Computed values

compound  space group  system  theory  Seebeck coefficient at 300 K and a carrier concentration of 1e+18 cm⁻³ [uV/K]  Seebeck coefficient at 300 K and a carrier concentration of 1e+19 cm⁻³ [uV/K]  Seebeck coefficient at 300 K and a carrier concentration of 1e+20 cm⁻³ [uV/K]  Seebeck coefficient at 300 K and a carrier concentration of 1e+21 cm⁻³ [uV/K]
AgB3O5  Pna21  electrons  HSE06+SOC  -483  -288  -118  -29
CaSn5Se6  C2/m  electrons  HSE06+SOC  -326  -184  -82  -24